1. FeSi8As7S8 in P1, #1: PBE0 Eg^PBE0 1.51 eV
2. Li3TlCl6 in C2/m, #12: PBE0 Eg^PBE0 4.33 eV